First-principles data

Q: What does r2SCAN-L give for rhombohedral BaIrNiZn (space group R3m)?
A: The N(E) within ~0.4 eV of EF is 0.661 states/eV per atom.